Sr3PO4N (Fmm2), compare: mixture
functional: PBEsol
volume in PBEsol: 14.01 Å³ per atom
formation energy in PBEsol: -2.538 eV per atom

SiMe3(OiPr), 220 °C
functional: B3LYP-D3(BJ) saddle energies with OrbMol vibrations in transition-state theory and a hole-coating simulation
log10 of the exposure that coats the hole, in Pa·s: 13.2
log10 of the slower surface's coated share: -2.74